Computed values

Pd_Ru substitutional defect in amorphous Ru72B28, averaged over sites / PBEsol on r2SCAN geometries (remark: not checked against measurements; a learned potential made the glass; sites were chosen for an easy hop of the host's atom) / hopping barrier to a neighbouring vacant Ru site: 0.59 eV
Ag_Ru substitutional defect in amorphous Ru50Ti50, averaged over sites / PBEsol on r2SCAN geometries (remark: not checked against measurements; a learned potential made the glass; only 2 sites gave a value; sites were chosen for an easy hop of the host's atom) / hopping barrier to a neighbouring vacant Ru site: 0.36 eV
In on Ru's site in amorphous Ru80P20, mean over sites / RPBE on r2SCAN geometries (remark: not checked against measurements; a learned potential made the glass; some hops end in hardly any well; only 2 sites gave a value; sites were chosen for an easy hop of the host's atom) / hopping barrier to a neighbouring vacant Ru site: 0.51 eV
Sn on Ru's site in amorphous Ru80P20, mean over sites / r2SCAN (remark: not checked against measurements; a learned potential made the glass; some hops end in hardly any well; only 2 sites gave a value; sites were chosen for an easy hop of the host's atom) / hopping barrier to a neighbouring vacant Ru site: 0.51 eV